{"compound": "t-HfO2 (110) slab in vacuum (P42/nmc, 6 cation layers)", "system": "1 oxygen per 26 Å² of each face exchanged for 2 fluorine apiece, indices for lattice parameters 3.6, 3.6 and 5.2 Å", "method": "PBEsol on r2SCAN+rVV10 geometries", "remark": "not checked against measurements", "polymorph energy of the bulk from which the slab was cut, measured from the monoclinic (P21/c) bulk [meV per cation]": 134.8}
{"compound": "freestanding Hf0.5Zr0.5O2 membrane with (010) faces and 4 cation layers, derived from the polar oIII polymorph (Pca2_1)", "system": "P ∥ c, alt. Hf/Zr planes, O swapped for 2 F on both sides, 2× per side per 27 Å²", "method": "r2SCAN+rVV10", "remark": "not checked against measurements", "polymorph energy of the bulk from which the slab was cut, measured from the monoclinic (P21/c) bulk [meV per cation]": 38.7}
{"compound": "free-standing (100) slab of nonpolar orthorhombic (Pbcn) ZrO2 with 4 cation layers", "system": "clean slab, indexed to a 5.0 × 5.6 × 5.2 Å bulk cell", "method": "PBEsol on r2SCAN+rVV10 geometries", "remark": "not checked against measurements", "polymorph energy of the bulk from which the slab was cut, measured from the monoclinic (P21/c) bulk [meV per cation]": 159.5}